Computed values

## β-Si3N4 (0001) with surface densities of 6.0 nm⁻² for NH2 and 6.0 nm⁻² for NH, surface N atom (bonded to 2 H, and to O of the adsorbate; 1.1 Å above the adsorbate-free surface's top heavy atom) beside reacted O3 (split into O2 (on Si) and H2NO (with NH2 from the slab, with no bond to the surface)), adsorbate coverage of 0.67 per nm²
r2SCAN on r2SCAN+rVV10 geometries results
remark: other products may be lower; less sure, as electrons probably drifted into a level that the hole pulls down
net Bader charge of the core-ionized nitrogen atom, core-hole charge included: -0.73 e

## (101) surface of α-cristobalite SiO2 with a single-silanol density of 4.9 nm⁻², N atom (in C6H19GaN3; bonded to H, 2 C and Ga; donating an H bond to O) of reacted Ga(NMe2)3 (turned into C6H19GaN3 (with H from the slab, on O)), adsorbate coverage of 0.61 per nm²
r2SCAN on r2SCAN+rVV10 geometries results
remark: other products may be lower
ground-state Bader charge of N: -1.21 e
net Bader charge of the core-ionized nitrogen atom, core-hole charge included: -1.22 e
number of electrons gained by the adsorbate on core-hole formation from Bader analysis, which overestimates the charge transfer: 0.11